Simulation summary

Calculations on amorphous calcium silicon aluminum oxynitride (Si/(Ca+Si+Al) = 0.38, Al/(Ca+Si+Al) = 0.22, N/(N+O) = 0.33) with r²SCAN+rVV10 (remark: a learned potential made the glass; this method failed its lab check; its conductivities tend to be low) yield a κ$_{AF}$ at 100 K of 0.465 W/(m·K), a κ$_{AF}$ at 150 K of 0.656 W/(m·K), a κ$_{AF}$ at 200 K of 0.784 W/(m·K), a κ$_{AF}$ at 250 K of 0.871 W/(m·K), a κ$_{AF}$ at 400 K of 1.01 W/(m·K) and a κ$_{AF}$ at 500 K of 1.06 W/(m·K).
With r²SCAN+rVV10, we obtain for a-Hf$_{0.57}$La$_{0.43}$O$_{1.78}$ (remark: a learned potential made the glass; this method failed its lab check; its conductivities tend to be low) a κ$_{AF}$ at 100 K of 0.422 W/(m·K), a κ$_{AF}$ at 150 K of 0.562 W/(m·K), a κ$_{AF}$ at 200 K of 0.662 W/(m·K), a κ$_{AF}$ at 250 K of 0.730 W/(m·K), a κ$_{AF}$ at 400 K of 0.835 W/(m·K) and a κ$_{AF}$ at 500 K of 0.865 W/(m·K).
Calculations on a-Hf$_{0.61}$La$_{0.31}$Zr$_{0.08}$O$_{1.85}$ with r²SCAN+rVV10 (remark: a learned potential made the glass; this method failed its lab check; its conductivities tend to be low) yield a κ$_{AF}$ at 600 K of 0.892 W/(m·K).
With r²SCAN+rVV10, we obtain for a-Si$_{0.84}$Sr$_{0.16}$O$_{1.84}$ (remark: a learned potential made the glass; this method failed its lab check; its conductivities tend to be low) a κ$_{AF}$ at 100 K of 0.379 W/(m·K), a κ$_{AF}$ at 150 K of 0.519 W/(m·K), a κ$_{AF}$ at 200 K of 0.618 W/(m·K), a κ$_{AF}$ at 250 K of 0.690 W/(m·K), a κ$_{AF}$ at 400 K of 0.823 W/(m·K) and a κ$_{AF}$ at 500 K of 0.872 W/(m·K).